Calculated properties

Q: What does GFN1-xTB (tight binding) give for tetragonal InGa₂P₃ (space group I4̄m2)?
A: The shear modulus (Hill average) is 34.92 GPa, the Young's modulus (Hill average) is 90.21 GPa, the elastic constant C11 is 123.8 GPa, the elastic constant C12 is 35.37 GPa, the elastic constant C13 is 56.23 GPa and the elastic constant C33 is 106.0 GPa.

Q: What does EAM (force field) give for tetragonal Zr₂PtCu (space group P4/mmm)?
A: The shear modulus (Hill average) is 38.04 GPa, the Young's modulus (Hill average) is 104.1 GPa, the elastic constant C11 is 148.9 GPa, the elastic constant C12 is 112.6 GPa, the elastic constant C13 is 125.7 GPa and the elastic constant C33 is 166.8 GPa.

Q: What does MACE-MPA-0+D3(BJ) (machine-learned potential) give for Ga6Se5S (space group Cm)?
A: The shear modulus (Hill average) is 21.77 GPa, the Young's modulus (Hill average) is 54.73 GPa and the Poisson's ratio (Hill average) is 0.257.

Task: estimate the PET-MAD-S 1.6 (machine-learned potential) result for orthorhombic YSc₂F₉ (space group Cmmm).
Answer: shear modulus (Hill average) 36.32 GPa, Young's modulus (Hill average) 95.89 GPa, Poisson's ratio (Hill average) 0.320, longitudinal speed of sound in a polycrystal 7.098 km/s, transverse speed of sound in a polycrystal 3.652 km/s and elastic Debye temperature 466.6 K

Q: What does SevenNet-l3i5+D3(BJ) (machine-learned potential) give for KLiTaNbO6 (space group R3)?
A: The shear modulus (Hill average) is 33.42 GPa, the Young's modulus (Hill average) is 86.99 GPa, the elastic constant C11 is 197.9 GPa, the elastic constant C12 is 102.8 GPa, the elastic constant C13 is 22.46 GPa and the elastic constant C33 is 76.86 GPa.

Task: estimate the PET-OMat-S (machine-learned potential) result for orthorhombic ZrNbNi₂Si₄ (space group Pmmm).
Answer: shear modulus (Hill average) 29.66 GPa, Young's modulus (Hill average) 83.26 GPa, Poisson's ratio (Hill average) 0.404, longitudinal speed of sound in a polycrystal 5.537 km/s, transverse speed of sound in a polycrystal 2.227 km/s and elastic Debye temperature 308.9 K

Q: What does PET-OMat-S (machine-learned potential) give for monoclinic Cu₂NCl (space group C2)?
A: The shear modulus (Hill average) is 9.32 GPa, the Young's modulus (Hill average) is 26.91 GPa, the Poisson's ratio (Hill average) is 0.445, the longitudinal speed of sound in a polycrystal is 4.347 km/s, the transverse speed of sound in a polycrystal is 1.373 km/s and the elastic Debye temperature is 189.5 K.

Q: What does MACE-MPA-0 (machine-learned potential) give for NaCl-type LaSb?
A: The shear modulus (Hill average) is 31.46 GPa, the Young's modulus (Hill average) is 77.94 GPa, the elastic constant C11 is 118.9 GPa, the elastic constant C12 is 15.11 GPa, the elastic constant C44 is 22.23 GPa and the Poisson's ratio (Hill average) is 0.239.